Calculations on gaseous TiF(NH2) (name: amidofluorotitanium) with ωB97M-V//ωB97X-D3(BJ) (remark: the singlet is spin-contaminated, so the true gap is probably about twice this) yield a singlet energy relative to the triplet (without ZPE) of 0.32 eV.
With DFT (r2SCAN), we obtain for a fluorine interstitial defect in TaN (tantalum nitride) (P-62m, hexagonal) (lowest-energy site, F coordinated by 4 Ta and 6 N) a lowest of the three local vibrational mode energies of F (host atoms fixed) of 62 meV, an intermediate ħω of the three localized F modes in a rigid host lattice of 64 meV and a ħω_max of the three F modes (fixed host) of 64 meV.
Calculations on a ruthenium interstitial defect in rutile germanium dioxide (P42/mnm, tetragonal) (best-case growth conditions for incorporation, μ_Ru = 0 eV with the elemental standard state as zero) with r2SCAN with HSE06 band edges + a polaron self-interaction correction (remark: a lower state may be missing; not checked against measurements) yield a formation energy in the +1 charge state with the Fermi level at the valence band maximum of 4.03 eV.
With DFT (r2SCAN), we obtain for an O atom (of a hydroxyl; neighbours Ga at 1.92 Å (which has 4 O), In at 2.21 Å (6 O), Zn at 2.29 Å (5 O); H at 0.982 Å; 0.98 Å from the defect) at interstitial H (charge +1; as a hydroxyl; nearest metals Zn at 2.2 Å, Ga at 2.3 Å, In at 2.4 Å, In at 2.6 Å and Zn at 2.7 Å) in InGaZnO4 (amorphous) (remark: such values missed their lab check; a learned potential made the glass) a C_Q(¹⁷O) of -5.02 MHz and a quadrupolar asymmetry parameter η_Q of 0.63.
With DFT (r2SCAN), we obtain for the 30° Shockley partial dislocation in SiC (silicon carbide) (F-43m, cubic) (Burgers vector 1/6⟨112⟩, line along ⟨110⟩, glide plane (111), core structure: shuffle set, without the glide set's core column, dipole array with cores 14 Å apart) (remark: not checked against measurements) a lower bound of the signed atomic volume change (Voronoi, vs. bulk) at the silicon core of -2.8 % and an upper limit of the per-atom Voronoi volume change with respect to the perfect crystal, Si core of 31.2 %.
With r2SCAN+rVV10, we obtain for an unsupported 8-cation-layer (011) slab cleaved from ferroelectric o-HfO2 (Pca21) (polar axis [001], coverage of 4 H2O per 37 Å² on each face, with 1 H⁺ per 37 Å² shifted from the positive face to the negative face) (remark: not checked against measurements) an interlayer separation Δz between cation planes 1 and 2 (plane 1 at the positive polar surface) of 1.655 angstrom, an interlayer separation Δz between cation planes 2 and 3 (plane 1 at the positive polar surface) of 1.836 angstrom, an interlayer separation Δz between cation planes 3 and 4 (plane 1 at the positive polar surface) of 1.757 angstrom, an interlayer separation Δz between cation planes 4 and 5 (plane 1 at the positive polar surface) of 1.785 angstrom, an interlayer separation Δz between cation planes 5 and 6 (plane 1 at the positive polar surface) of 1.774 angstrom and an interlayer separation Δz between cation planes 6 and 7 (plane 1 at the positive polar surface) of 1.789 angstrom.
Calculations on a free pair of neutral potassium and arsenic atoms (classical trajectories on the repulsive branch of the lowest potential curve found, at the stated c.m. energy) with scalar-relativistic Hartree-Fock (remark: not checked against measurements) yield a transport cross section at 100 eV of 4.01 Å², a transport cross section at 300 eV of 2.31 Å², a transport cross section at 1000 eV of 1.11 Å² and a transport cross section at 3000 eV of 0.544 Å².
With DFT (r2SCAN), we obtain for phosphorus incorporated on the cobalt sublattice in CaF2-type cobalt disilicide (remark: not checked against measurements) a diagonal component of the isotropic elastic dipole tensor, P_11 = P_22 = P_33 (positive for lattice expansion) of 8.0 eV.
Calculations on the gas-phase ligand-exchange reaction Rh(CH2CHCH2)3 + SiH2I2 → Rh(CH2CHCH2)2I + SiH2ICH2CHCH2 with ωB97X-D3(BJ) yield a distance between the Rh and C atoms of the reacting bond in the first reactant of 2.13 angstrom, a Mayer bond order in reactant 1 of the Rh–C bond involved in the reaction of 1.77, a first reactant's Hirshfeld charge on rhodium of 0.39 e, a R_Si–I (reacting bond in reactant 2) of 2.41 angstrom, a Mayer bond order in reactant 2 of the Si–I bond involved in the reaction of 1.18 and a q_Hirshfeld(Si) in reactant 2 of 0.24 e.
Calculations on the gas-phase reaction SiF(CH3)3 → SiF(CH2)(CH3) + CH4 with r2SCAN+rVV10//PBE0-D3(BJ) (remark: not checked against measurements) yield a ΔH_rxn at 298 K of 239.0 kJ mol⁻¹.
Calculations on iridium incorporated on the indium sublattice in bixbyite indium oxide (charge 0, on the In site with 6 O at 2.18 Å, atom: In with 6 O at 2.14 to 2.22 Å, 3.3 Å from the defect) with r2SCAN ΔSCF (remark: such values missed their lab check, which had only other elements) yield an In 3d XPS chemical shift vs. the equivalent site in the defect-free crystal of -0.14 eV, an In 3d XPS chemical shift vs. the mean of all indium sites in the defect-free crystal of -0.13 eV, an initial-state component of the indium 3d XPS chemical shift, referenced to the same crystallographic site in the defect-free host of -0.05 eV and a ΔE_B(In 3d) due to final-state effects (vs. the same site in the pristine host) of -0.09 eV.
Calculations on Ni substituting for Al at the Σ5 (210)[001] symmetric tilt grain boundary in NiAl with the CsCl structure (antisite coverage of 1 atom per 0.73 nm²) with DFT-PBEsol (remark: not checked against measurements) yield a segregation energy at the most stable site, relative to a substitutional site in bulk NiAl (negative = favorable segregation) of -0.27 eV.
With ωB97M(2) with measured sublimation enthalpies, we obtain for the reaction MoO2(acac)2(g) + 15/16 (CH3)3CNH2(g) → Mo(s) + 19/8 CH3CCC(CH3)O(g) + 15/16 CH3CN(g) + 29/8 H2O(g) (acac: acetylacetonate) (remark: the same calculation in ωB97M-V missed its lab check) a ΔH_rxn(298 K) of 6.80 eV.
With rev-vdW-DF2//r2SCAN+rVV10, we obtain for the reaction Si2H6(g) + Cl* → SiH3* + SiH3Cl(g) (exchange with a surface group; the two bonds swap partners) at a surface Si atom that is rebonded to a step on Cl-covered Si(001)-2×1 with rebonded SB steps (4.73 nm² cell) (remark: not checked against measurements; includes a rearrangement after desorption; other bonds change too; the product isn't quite the equation's) a desorption energy of the volatile product of -1.64 eV.
With ωB97M-V//ωB97X-D3(BJ), we obtain for gaseous NbMe⁺ (cation of: methylniobium) a spin multiplicity of the lowest electronic state of 4.
With ωB97X-D3(BJ), we obtain for gaseous SnFBr⁻ (doublet, anion of: bromofluorotin) a harmonic normal-mode frequency no. 1 of 3 counted from the lowest of 116 cm-1, a harmonic normal-mode frequency no. 2 of 3 counted from the lowest of 196 cm-1 and a harmonic normal-mode frequency no. 3 of 3 counted from the lowest of 487 cm-1.
Calculations on an O atom (neighbours Ga at 1.84 Å (which has 4 O), Zn at 1.94 Å (3 O), In at 2.10 Å (6 O); 2.87 Å from the defect) at interstitial H (charge -1; as H on metal; nearest metals Zn at 1.6 Å, Zn at 1.7 Å, In at 2.6 Å, Ga at 2.9 Å and Zn at 3.2 Å) in amorphous oxide with a metal composition of In:Ga:Zn = 2:1:1 with LAK ΔSCF on r2SCAN geometries (remark: not checked against measurements; a learned potential made the glass; usually not the lowest form at this charge; includes a lasting rearrangement of the glass; without the cell's charged background, about 0.2 eV higher per unit of positive charge) yield a core-electron binding energy shift ΔCEBE of O 1s from the O mean in the defect-free film of -0.16 eV.
Calculations on Mn at the Σ11 (113)[1-10] symmetric tilt grain boundary in fcc Ir (substituting for Ir, 8.16 solute atoms per nm²) with DFT (r2SCAN) yield a shortest Mn-Ir contact of 2.52 angstrom, a min. Mn-Mn interatomic distance, d_min of 2.72 angstrom, a Mn solute Bader net charge of 0.92 e, a solute-induced expansion normal to the boundary (relative to the clean boundary) of -0.07 angstrom and a moment on the Mn solute atom of 3.52 μ_B.
With DFT (LDA), we obtain for ZrO2 in the tetragonal P42/nmc structure with La replacing 6.25% of the cations, charge-balanced by vacancies on 1.56% of the O sites (lattice-matched to the polar phase's (001) plane under -1% biaxial strain, own minimum-energy orientation, cation disorder from a single Zr30La2O63 SQS) (remark: the same calculation in r2SCAN+rVV10 missed its lab check) a mean strain-clamped static permittivity, electronic plus ionic of 39.5, an ε_⊥ at constant strain (4-fold axis in-plane) of 49.2, a minimum principal static dielectric constant (clamped, constant strain) of 22.3, an intermediate principal low-frequency dielectric constant at constant strain, ionic plus electronic of 45.1 and a largest principal static dielectric constant at fixed strain of 51.2.
With PBEsol ΔSCF on r2SCAN+rVV10 geometries, we obtain for a C atom (in a molecule with no bond to the surface; bonded to 2 H and 2 C; one of 2 alike) of intact adsorbed BuNH2 on SiO2(101) (α-cristobalite, single SiOH: 4.9 nm⁻²) (adsorption density 0.61 nm⁻²) (remark: its lab check passed, but had no case like this) a BE(C 1s) relative to E_vac of the surface prior to adsorption (single-line experimental calibration) of 290.24 eV.
Calculations on F⁻-induced Si–O scission of Si(OSiH3)2(NH2)-OSiH3 (SiON cluster model) in water (3 extra explicit H2O, [etchant] = 1 M, associative alternative to the lowest pathway found) with r2SCAN-D4/SMD//B3LYP-D4 (remark: this method missed its lab check) yield a free energy of activation ΔG_act (25 °C, max. rise from reactants or any prior minimum) of 79.3 kJ mol⁻¹.
Calculations on interstitial C at the Σ9 (221)[1-10] STGB in RuAl (CsCl type) (0.80 nm² per solute atom) with RPBE (remark: not checked against measurements) yield an effect of solute on work of separation, per solute atom, Rice-Wang (positive = cohesion-enhancing, negative = embrittling), ground-state solute site on either fracture surface of -0.86 eV.
Calculations on the gas-phase reaction CH3CH(CH3)NCHCH3 → CH3CHCH2 + CH3CHNH with CCSD(T)//PBE0-D3(BJ) (remark: the same calculation in ωB97M-V missed its lab check on main-group barriers) yield an Eyring activation enthalpy at 298 K (single step) of 277.9 kJ mol⁻¹.
Calculations on the reaction Y-O + H2O → Y-OH + H-O of one molecule with one Y-O bond in amorphous phase of Y2O3 (at one 2.18 Å bond picked as typical, with the attacked Y bonded to 6 O, and the leaving O to 5 Y at angles of 85°, 103°, 118° and 150° to the bond, in the product) with r2SCAN+rVV10 (remark: a learned potential made the glass; other bonds change too; the molecule falls apart with no barrier; the attacked bond doesn't fully break) yield an Y···O separation of the attacked centre and the leaving atom of 2.29 angstrom, a d(Y–O) between the attacked atom and the O from the molecule of 2.38 angstrom, a separation of the migrating hydrogen from the molecule-derived oxygen of 3.40 angstrom and a d(O_leaving–H_transferred) of 1.01 angstrom.
Calculations on an isolated pair of neutral Ti and Y atoms (lowest electronic state found, relative to the separate atoms) with scalar-relativistic ωB97M-V (remark: not checked against measurements) yield a V(r = 0.6 Å) of 854.1 eV, a V(r = 0.7 Å) of 516.3 eV, a V(r = 0.8 Å) of 315.7 eV, a V(r = 0.9 Å) of 194.6 eV, a V(r = 1 Å) of 124.3 eV and a V(r = 1.1 Å) of 79.55 eV.
With rev-vdW-DF2//r2SCAN+rVV10, we obtain for the reaction O-H* + HfCl4 → O-HfCl3* + HCl at a full inhibitor layer of butylphosphonic acid (bound by BuPO3H2 + OH* → PC4H10O3* + H2O; 5.4 per nm²), less one molecule per cell, on amorphous Al2O3 with 7.2 OH/nm² (simulation cell cross-section 1.11 nm²) (remark: not checked against measurements; one patch of a glass that a learned potential made; the reference layer relaxed to a lower form; the slab has a lower form) an energy of the separated products relative to the separated reactants of 0.48 eV.
Calculations on interstitial H in a stack of amorphous HfO2 and amorphous SiO2 between TiN(001) electrodes with 1.7 more O per nm² (2.3 Å from the electrode's outer plane at interface 2 (with the amorphous SiO2), 8.6×10¹³ per cm²) with LAK (remark: one site in one model) yield a change in the electrode's Bader electron count caused by the defect of 0.47 and a Bader charge of the H atom of 0.65 e.
Calculations on decomposition of adsorbed Si(CH3)3 to adsorbed Si(CH3)2 and adsorbed CH3 on the Ru(0001) surface with optB88-vdW//rev-vdW-DF2 (remark: not checked against measurements) yield a ΔE_rxn (species adsorbed separately) of -0.43 eV.
With transition-state theory with Eckart tunneling on ωB97M-V//ωB97X-D3(BJ), we obtain for the gas-phase protolysis Ru(C2H5)Cp(CO)2 + CH3OH → Ru(CH3O)Cp(CO)2 + C2H6 (remark: this method missed its lab check on rates) a base-10 logarithm of the limiting high-pressure rate constant k_∞ in cm³ molecule⁻¹ s⁻¹ at 100 °C of -44.2, a base-10 logarithm of the limiting high-pressure rate constant k_∞ in cm³ molecule⁻¹ s⁻¹ at 200 °C of -38.0, a base-10 logarithm of the limiting high-pressure rate constant k_∞ in cm³ molecule⁻¹ s⁻¹ at 300 °C of -33.9 and a base-10 logarithm of the limiting high-pressure rate constant k_∞ in cm³ molecule⁻¹ s⁻¹ at 400 °C of -31.0.
With DFT (r2SCAN), we obtain for an O atom (bonded to 1 Ga and 3 Zn; 3.92 Å from the defect) at interstitial H (charge -1; as H on metal; nearest metals Zn at 1.7 Å, Zn at 1.7 Å, Zn at 2.8 Å, Ga at 2.8 Å and Zn at 3.1 Å) in amorphous Ga-Zn oxide (Ga:Zn = 1:2) (remark: not checked against measurements; a learned potential made the glass; usually not the lowest form at this charge; without the cell's charged background, about 0.2 eV higher per unit of positive charge; with the core hole its sign may differ) an initial-state contribution to the O 1s binding energy shift from the average over O atoms in the defect-free film of -0.40 eV and an O 1s binding energy shift without final-state effects, relative to the same atom in the absence of the defect of -0.08 eV.
With r2SCAN-D4//ωB97X-D3(BJ), we obtain for the gas-phase ion-pair formation e⁻ + Nb(NtBu)Cl → NbCl⁻ + NtBu⁺ (rearranged) + e⁻ (remark: not checked against measurements; a ground state's spin is unsure) a thermochemical threshold E_th(0 K) of 10.04 eV.
Calculations on a top La atom (originally bonded to 6 O) on clean hexagonal La2O3(0001) surface (1.20 nm^2 surface supercell) with r2SCAN+rVV10 yield a Bader charge of the La atom of 2.09 e and a shortest La–surface bond length of 2.35 angstrom.